We ran RPBE on r2SCAN+rVV10 geometries on a wurtzite-phase Al₀.₆₇Sc₀.₃₃N (0001) layer between two grounded Ti-terminated TiN (111) contacts (8 cation planes thick, ordered alloy with zigzag chains of the rarer cation, rock-salt TiN strained to fit the film, abrupt single-domain model, with Al in place of all the outermost cations at its top interface, at the bottom electrode) (remark: the same calculation in r2SCAN+rVV10 missed its lab check; the electrode is strained by up to 5.6%; includes any change in the interface's bonding) and found that its change in the electron barrier on polarization switching (pointing away from the electrode minus toward it) is -1.15 eV.